First-principles data

[hybrid DFT (HSE06)] a Si dangling bond (backed by three Si) with added F near the interface of HfO2 on Si(001), 0.6 Å into the Si from interface 1, the upper (001) face of Si against HfO2 (remark: one site in one model; the site was built around H, so may be tight; a lower structure may be missing; not checked against measurements): F binding energy referenced to an interstitial site 7.9 Å inside the Si (Fermi level at the center of the Si bandgap, positive if favorable) = 2.67 eV, F binding energy referenced to an interstitial site 7.9 Å inside the Si (Fermi energy at the CBM of Si, positive if favorable) = 2.45 eV